First-principles data

near-interface V_O–H defect in an a-Al$_2$O$_3$/ML MoS$_2$ stack, z = 1.5 Å into amorphous Al$_2$O$_3$, with z = 0 at interface 1; HSE06+D3(BJ) (remark: one site in one model; the passivant doesn't stay bonded at the defect; includes a wider rearrangement of the stack; an unsure charge correction; its depth differs with its charge; this method missed its lab check); (+3/+1) charge transition level above the VBM of monolayer MoS$_2$ 1.90 eV
O vacancy decorated with 2 H atoms in the interfacial region of amorphous SiO$_2$ on monolayer MoS$_2$, z = 1.8 Å into amorphous SiO$_2$, with z = 0 at interface 1; r2SCAN+rVV10 (remark: one site in one model; one charge is only metastable; the passivant doesn't stay bonded at the defect; includes a wider rearrangement of the stack; an unsure charge correction; the same calculation in HSE06 missed its lab check); (+4/+2) charge transition level above the VBM of monolayer MoS$_2$ -0.48 eV; (+4/0) charge transition level above the VBM of monolayer MoS$_2$ -0.89 eV
S-on-O substitution near the interface between an amorphous HfO$_2$ overlayer and a MoS$_2$ monolayer, 1.4 Å from interface 2 in a-HfO$_2$, coordinated by 3 Hf; r2SCAN+rVV10 (remark: one site in one model; a metastable level in HSE06; a nearby site is lower; a lower state of another sort isn't counted; includes a wider rearrangement of the stack; its depth differs with its charge; the same calculation in HSE06 missed its lab check); (+4/+3) charge transition level above the VBM of monolayer MoS$_2$ 0.77 eV